Simulation summary

| compound | space group | functional | bulk modulus [GPa] |
|---|---|---|---|
| HfZrN2F2 | P-4m2 | PBEsol | 223 |